Calculations on cubic SrMg₃Pd intermetallic [Pm-3m, cubic] with r2SCAN meta-GGA yield a spectral reflectance R(λ) at 450 nm of 52 %, a spectral reflectance R(λ) at 550 nm of 53 %, a spectral reflectance R(λ) at 633 nm of 50 % and a spectral reflectance R(λ) at 650 nm of 50 %.

With r2SCAN meta-GGA, we obtain for Rb2GeW3O12 [C2] a Bader volume averaged over Rb sites of 28.3 Å³, a Bader volume averaged over Ge sites of 5.8 Å³, a Bader volume averaged over W sites of 8.8 Å³ and a Bader volume averaged over O sites of 14.4 Å³.

Calculations on Sc4Hf2Zr [Immm] with r2SCAN meta-GGA yield a bulk modulus of 73 GPa.

With r2SCAN meta-GGA, we obtain for monoclinic sodium barium rhenium nitride NaBa₂ReN₄ [P2₁/m, monoclinic] an elastic constant C46 of -4.4 GPa.

With r²SCAN+U, we obtain for orthorhombic manganese gallium molybdenum oxide MnGa₂MoO₈ [Cmmm, orthorhombic] an elastic constant C11 of 578 GPa, an elastic constant C12 of 29.2 GPa, an elastic constant C13 of 132 GPa, an elastic constant C22 of 271 GPa, an elastic constant C23 of 140 GPa and an elastic constant C33 of 485 GPa.

Calculations on Y6AgTe5 [C2/m] with r²SCAN+rVV10 yield a per-atom electron population of the occupied Te(5p) states of 4.5 and a barycentre of the filled part of the Te 5p band referenced to the Fermi energy of -4.34 eV.

With r²SCAN+rVV10 shifted to the HSE06 gap, we obtain for orthorhombic C₇H₅CuN₃O₂ [Pnma, orthorhombic] a direct absorption onset at α = 1 μm⁻¹ of 3.64 eV, a calculated offset of the absorption onset above the band gap of 0.27 eV, a direct absorption onset at α = 10 μm⁻¹ of 4.69 eV, an α at 589 nm (direct transitions only) of 0.00 per μm and a η_max of an ideal 0.5 μm thick solar cell (direct transitions only) of 0.7 %.

With r2SCAN meta-GGA, we obtain for orthorhombic YZrAg₆ intermetallic [Pmm2, orthorhombic] a DOS at EF of 0.53 per eV per atom.

With r²SCAN+U+rVV10, we obtain for monoclinic TiAl₂I₄Br₄ [C2/m, monoclinic] a mean atomic volume of 34.9 Å3/atom.

With r²SCAN+rVV10, we obtain for orthorhombic rubidium lithium thallium telluride Rb₂LiTlTe₂ [Ibam, orthorhombic] a calculated band gap of 1.52 eV.

Calculations on tetragonal Cs₄US₈C₈N₈ [P4/n, tetragonal] with r²SCAN+rVV10 shifted to the HSE06 gap yield a refractive index perpendicular to the c axis at 589 nm of 1.79 and a refractive index for 589 nm light polarised parallel to the c-axis of 1.82.

With HSE06 hybrid DFT, we obtain for K3Li2F6 [Fmmm] a calculated band gap of 0.00 eV.

Calculations on SrHf15O31 [P1] with HSE06 hybrid DFT yield a calculated Eg^SOC of 4.80 eV.

Calculations on tetragonal cobalt gallium tin telluride CoGaSn₂Te [P4/mmm, tetragonal] with r2SCAN meta-GGA yield a spectral reflectance R(λ) at 450 nm of 65 %, a spectral reflectance R(λ) at 550 nm of 61 %, a spectral reflectance R(λ) at 633 nm of 57 % and a spectral reflectance R(λ) at 650 nm of 57 %.

With r²SCAN + spin-orbit coupling, we obtain for tetragonal AcSbOS₂ [P4/nmm, tetragonal] a valence-band spin splitting Δv of 0.00 meV, a VB spin-splitting coefficient α of 0.00 eV Å, a conduction-band spin splitting of 0.00 meV and a conduction band spin splitting parameter αc of 0.00 eV Å.

With r2SCAN meta-GGA, we obtain for orthorhombic La₄AuGa₃ intermetallic [Pmm2, orthorhombic] a density of states at the Fermi level with spin-orbit coupling of 0.82 per eV per atom.